| crystal | space group | case | lab value | theory | calculated E_gap [eV] |
|---|---|---|---|---|---|
| tetragonal Cu2PdAuSn2 | I4mm, #107 | 1/1 superlattice | - | r²SCAN+SOC | 0.0 |
| monoclinic LiAuP2 | Cc, #9 | - | - | HSE06 | 0.7 |
| orthorhombic InCrFBrCl | Pmmm, #47 | 1/1 superlattice | - | vdW-DF2 | 0.0 |
| cubic TaW | Pm-3m, #221 | - | - | r²SCAN+SOC | 0.0 |
| GeSeS | P-4m2 | 2 + 2 superlattice | - | HSEsol | 0.9 |
| tetragonal Fe2CoGa4 | I4/mmm, #139 | - | - | r²SCAN | 0.0 |
| InGaP2 | P3m1 | 1 + 1 superlattice | InGaP2 (phase not stated): band gap = 1.83 eV (p-type layer in tandem cell) | HSE06 | 1.5 |
| rhombohedral Hf3Nb3Si2 | R-3, #148 | 2/2 superlattice | - | r²SCAN | 0.0 |